Simulation summary

formula & space group & theory & magnetic moment [μB/atom] \\
\hline
Co$_{2}$PdFe$_{9}$ & P4/mmm, tetragonal & r2SCAN & 2.38 \\
FrRbMnF$_{5}$ & Pmmm, orthorhombic & Hartree-Fock & 0.00 \\